DFT results

At the MACE-MPA-0 (machine-learned potential) level, MgPd6Ga [P4/mmm] shows a formation enthalpy of -0.46 eV/atom.
According to GGA-PBEsol, Mg2Zn2TeS3 [Cm] has a formation enthalpy of -0.98 eV/atom.
At the MACE-MPA-0 (machine-learned potential) level, Ni7Cu2 [C2/m] shows a formation enthalpy of 0.03 eV/atom.
According to r²SCAN, TaSiC2 [Pmm2] has a formation enthalpy of 0.45 eV/atom.